First-principles data

formula, symmetry, theory, remark, enthalpy of mixing ΔH_mix from the R3m end members Sr2RuGa and Ca2RuGa [meV per atom]
Ga4Ru4CaSr7, R3m, r2SCAN+D3(BJ)-ATM, doubtful: it includes the strain energy of another functional's geometry, 0.910